First-principles data

Compound, System, Method, Remark, Lower-bound estimate of the decadic logarithm of the uptake-rate ratio of Si3N4 to SiO2 at 150 °C, "log10 of the Si3N4/SiO2 uptake rate ratio, upper limit, at 150 °C"
a-Si3N4 [4.3 NH2 + 4.3 NH per nm²] in comparison with a-SiO2 [4.1 OH per nm²], "initial uptake of tricarbonyl(trimethylenemethane)ruthenium after the inhibitor acetic acid (100 Pa; a layer with a one-molecule gap in each cell wherever it stays), p_precursor = 10 Pa", transition-state theory on optB88-vdW//r2SCAN+rVV10 (no better than guessing on published processes), "r2SCAN+rVV10 missed its lab check on sticking probabilities; first steps on ideal surfaces, not a film's selectivity; one patch of a glass that a learned potential made; the limits are for a further step that takes 1 s or no time; the reference surface relaxed to a lower form; the slab has a lower form; this approach missed its lab check on selectivity; uptake on Si3N4 may be too low", -2.5, -0.4